First-principles data

Li<sub>4</sub>Ag<sub>2</sub>F<sub>11</sub> (space group No. 8) by DFT (r2SCAN) => largest atomic moment 0.42 μB, magnetisation 0.00 T, lead of parallel spins over the best other order -19 meV per magnetic atom